DFT results

Q: What does r2SCAN+rVV10 give for a free-standing (001) film of 2 cation layers cut from polar orthorhombic (Pca21) HfO2 (polar axis c, bare, faces named by its polarization as cut) (remark: not checked against measurements; the film left that phase as it relaxed, and what it became depends on the search)?
A: The spacing between cation layers 1 and 2 (counted from the polarization's positive face) is 2.753 Å.

Q: What does r2SCAN+rVV10 give for a free-standing ZrO₂ slab (parent phase: polar orthorhombic Pca21, orientation: (010), cation layers: 8) (bare slab, polar direction along c) (remark: not checked against measurements)?
A: The spacing between cation layers 1 and 2 (counted from the surface, mean of both faces) is 2.276 Å, the spacing between cation layers 2 and 3 (counted from the surface, mean of both faces) is 2.712 Å, the spacing between cation layers 3 and 4 (counted from the surface, mean of both faces) is 2.347 Å and the spacing between cation layers 4 and 5 (counted from the surface, mean of both faces) is 2.706 Å.